Calculated properties

According to r²SCAN, KIn$_3$Sn (P4/nmm, no. 129) has a V/N of 31.0 Å³/atom.
At the r²SCAN level, Ta$_6$BP$_2$ (P-62m, no. 189) shows a heat of formation of -0.59 eV atom⁻¹.
According to r²SCAN, BaCo$_2$P$_4$ (I4/mmm, no. 139) (spin-restricted) has a heat of formation of -0.67 eV atom⁻¹.
At the DD-r2SCANH level, KMgCl3 (Pnma) shows an offset of the lowest direct gap above the band gap computed with DD-r²SCANH of 0.00 eV.
According to r2SCAN+U, Sr$_3$CoO$_5$ (I4/mcm, no. 140) has a heat of formation of -2.43 eV atom⁻¹.
At the GGA-PBE level, TiPdAs (Pnma, no. 62) shows a magnetic moment of 0.00 μ_B/atom.
At the constrained RPA (on PBEsol's bands without spin) level, CdI2-type VCl$_2$ shows a constrained-RPA Hund's rule coupling in the frontier d manifold of 0.41 eV, an ion-to-ion electron-transfer cost over the orbitals' spread due to hopping of 2.70, a U/W for the frontier d manifold in the constrained random-phase approximation of 2.53 and a Hubbard parameter U of the frontier d bands in the constrained random-phase approximation of 3.5 eV.
According to r2SCANh, Pb$_2$ZnTeO$_6$ (R-3, no. 148) has a calculated bandgap of 2.91 eV.